Simulation summary

Cu3Mo2O8(OH)2 [No. 2] | r2SCAN+U | formation enthalpy: -1.40 eV per atom
C3H4LiN7O [No. 2] | r2SCAN+rVV10 | formation enthalpy: -0.21 eV per atom
BaMnMoO6 [No. 149] | r2SCAN+U | formation enthalpy: -2.31 eV per atom
AgTeCl5 [No. 9] | r2SCAN+rVV10 | formation enthalpy: -0.71 eV per atom
Nb3Rh2Ir3 [No. 71] | r²SCAN | formation enthalpy: -0.54 eV per atom
Ni2NbSb [P63/mmc] | r²SCAN | formation enthalpy: -0.25 eV per atom
Zr3Fe2Ir [P4/mmm] | r²SCAN | formation enthalpy: -0.35 eV per atom
HgPdCl6 [No. 163] | r2SCAN+rVV10 | formation enthalpy: -0.69 eV per atom
Cs2CaMgAs2 [Ibam] | r2SCAN+rVV10 | formation enthalpy: -0.96 eV per atom
Co2Ni5Pt2 [No. 12] | r²SCAN | formation enthalpy: -0.06 eV per atom
Pd3Pt2Bi2 [No. 12] | r²SCAN | formation enthalpy: -0.14 eV per atom
Na3Ca(CO3)(PO4) [No. 11] | r²SCAN | formation enthalpy: -2.42 eV per atom
Cu2InSeS2 [No. 9] | r²SCAN | formation enthalpy: -0.50 eV per atom
NbMnP [No. 189] | r²SCAN | formation enthalpy: -0.84 eV per atom
Ag2Zn5Al [No. 55] | r²SCAN | formation enthalpy: 0.03 eV per atom
Sr2Au [No. 36] | r²SCAN | formation enthalpy: -0.57 eV per atom
Ba2O(OH)2 [No. 12] | r²SCAN | formation enthalpy: -2.15 eV per atom
Eu5SiO4Cl6 [C2/c] | r²SCAN | formation enthalpy: -2.98 eV per atom
Y3ZnN [No. 63] | r²SCAN | formation enthalpy: -0.91 eV per atom
Zr7Co2Rh2 [No. 44] | r²SCAN | formation enthalpy: -0.33 eV per atom
Li4Ra3P4 [Immm] | r²SCAN | formation enthalpy: -0.94 eV per atom
Mn2RuN [No. 160] | r²SCAN | formation enthalpy: -0.29 eV per atom
Tl3V2Br9 [No. 194] | r2SCAN+U+rVV10 | formation enthalpy: -1.02 eV per atom
HfZr2Rh [No. 63] | r²SCAN | formation enthalpy: -0.45 eV per atom